Calculated properties

Task: estimate the DFT-HSE06 result for interstitial C near the interface between nitrided SiO₂ and the polar faces of 4H-SiC (1.8 Å into the amorphous SiO2 from interface 1, the Si face, (0001), of 4H-SiC against nitrided SiO2, bonded to 1 C + 1 H at charge +2, bonded to 1 C + 2 Si at charge -2) (remark: one site in one model).
Answer: spin-only total magnetic moment of the supercell, charge state -2 0.00 μB, d_min of the C atom (bond to C, q = -2) 1.349 Å and partial charge of the carbon atom from intrinsic atomic orbitals, charge state -2 -0.56 e